Simulation summary

With r²SCAN+SOC, we obtain for the (101) tetragonal Sc2Cu2Bi surface in P4/mbm (film 8.4 angstroms in thickness) (remark: doubtful: it includes the strain energy of another functional's geometry) a surface energy of 1.25 J/m².
With DFT (PBEsol), we obtain for the (001) surface of Ti2NbGe6 in C222 (20.2 Å film) a work function of 4.11 eV.
With r2SCAN meta-GGA, we obtain for the (110) surface of ScRuIn in I4mm (9.5 Å film) a mean distance to the nearest neighbour of 2.680 Å, a distance between the film's outermost nuclei of 7.395 Å and a shortest distance between two atoms of 2.548 Å.
With r2SCAN meta-GGA, we obtain for neutral yttrium on the rhodium site (YRh) in rhombohedral Y2Ir3Rh in R-3m (24-atom supercell) a density of states within about 0.4 eV of the Fermi level of 0.748 states/eV per atom.
With HSE06+D3(BJ), we obtain for hexagonal WMo2SnS8 in P-6m2 a calculated widest gap near the Fermi level of 0.516 eV and a calculated gap between filled and empty levels of 0.516 eV.
Calculations on Pd5Cu2Sb in I4/mmm with DFT (PBEsol) yield a bulk modulus of 183 GPa.
With r2SCAN meta-GGA, we obtain for the (100) tetragonal Cs2NbCl4I2 surface in I4/mmm (film 11.6 angstroms in thickness) a surface energy of 0.10 J/m².
Calculations on monoclinic SrWGaO5 in C2/c with r2SCAN meta-GGA yield a density of states within about 0.4 eV of the Fermi level of 0.323 states/eV per atom.
With r2SCAN meta-GGA, we obtain for a neutral Pd vacancy in YbPd in Pm-3m (32-atom cell) (remark: doubtful: the average over energy may be far from the value at the Fermi level itself, and can even change the other way) a density of states within about 0.4 eV of the Fermi level of 8.727 states/eV per atom.
With HSE06 hybrid DFT, we obtain for the (010) surface of Ti6C5O in C2/m (13.6 Å film) a density of states within about 0.2 eV of the Fermi level of 0.273 states/eV per atom.
With TASK, we obtain for the (11-20) surface of Cd2ZnSe3 in P3m1 (10.5 Å film) an ionization potential of 5.98 eV.
With HSE06+D3(BJ), we obtain for nitrogen at the selenium position (N(Se)) in 1T-VSe2 (on 1 of 18 sublattice sites) a density of states within about 0.4 eV of the Fermi level of 0.210 states/eV per atom, a spin polarisation near the Fermi level of 48.46 %, a net spin moment of the cell of 9.007 μB and a largest spin moment on one atom of 1.375 μB.